Compound; Space group; Theory; Result
Rb3Ac3NpSe8; R-3m; r2SCAN+rVV10; electron mass (in the ab plane) 3.6 m_e
NaSH; P21/m; r2SCAN; "electron mass (at 18° from [101]) 0.55 m_e; electron mass (across that direction) 0.33 m_e"
ZnNbO₃F; C2/m; r2SCAN; "electron mass (along b) 1.2 m_e; electron mass (at 4° from c) 9.2 m_e; electron mass (at 4° from the normal to the bc plane) 14 m_e"
TlBiGeS₃; P2₁/m; r2SCAN+rVV10; "electron mass (along c) 0.25 m_e; electron mass (along b) 0.27 m_e; electron mass (normal to the bc plane) 0.92 m_e"
RbPt₂O₃; R3̄m; r2SCAN; "electron mass (in the ab plane) 2.5 m_e; electron mass (along c) 4.4 m_e"
Na₂BaPuCl₈; P2/m; r2SCAN+rVV10; electron mass (along a) 3.3 m_e
Al(NO₃)(SeO₄)·7H₂O; P1̄; r2SCAN+rVV10; "electron mass (at 3° from the normal to the ac plane) 4.5 m_e; electron mass (at 2° from a) 26 m_e"
Rb3DyY2Se6; C2/m; r2SCAN+rVV10; "electron mass (along a) 0.47 m_e; electron mass (along b) 0.47 m_e; electron mass (normal to the ab plane) 0.69 m_e"
NdP₃O₉; C222₁; r2SCAN; "electron mass (along c) 0.54 m_e; electron mass (along a) 0.61 m_e; electron mass (along b) 0.66 m_e"
La₂PdScO₆; C2/m; r2SCAN; "electron mass (at 8° from the normal to the bc plane) 2.4 m_e; electron mass (at 8° from c) 3.0 m_e; electron mass (along b) 3.1 m_e"
Ra₃ThS₇; Imm2; r2SCAN+rVV10; "electron mass (along a) 0.25 m_e; electron mass (along c) 1.2 m_e; electron mass (along b) 14 m_e"
Rb(NH₃)₂I; C2/c; r2SCAN+rVV10; "electron mass (at 2° from c) 0.36 m_e; electron mass (along b) 0.41 m_e; electron mass (at 2° from the normal to the bc plane) 0.43 m_e"